Calculated properties

When TiMoO4F2 in Pc is calculated with r2SCAN+rVV10, the volume is 12.6 Å³ per atom.